1. sinoite (N2OSi2), F on the O site paired with P on the Si site (FO–PSi): HSE (remark: the host may rearrange around F_O(0)) binding energy (positive if they attract) (between neutral defects) 4.32 eV
2. LaY7O12 (space group C2/c), La on Y's site, site 8f at 0.22 0.25 0.72: r²SCAN with HSE06 band edges unpaired electrons (charge 0) 0.00, unpaired electrons (charge -1) 1